## calcium molybdenum oxide Ca₃Mo₂O₇ (Cc, No. 9), (100) surface, top layer O, then Ca, from the bulk band edges
HSE06 hybrid DFT results
electron affinity χ: 1.3 eV

## lanthanum yttrium oxide La₁₁Y₅O₂₄ (C2, No. 5)
r2SCAN meta-GGA results
volume: 17 Å3/atom

## KHfS2F (P21/m), S vacancy, site 2e at 0.66 0.25 0.37, in the growth that favours it most
r²SCAN with HSE06 band edges results
remark: further charges may be stable
formation energy (E_F = E_g/2): 0.10 eV

## K₆Si₂O₇ (P2₁/c, No. 14), missing oxygen atom, site 4e at 0.43 0.66 0.63
DD-RSH-CAM results
remark: further charges may be stable
charge-state transition level (+2/0) referenced to the VBM: 5.04 eV
charge-state transition level (+2/0) under the CBM: 2.89 eV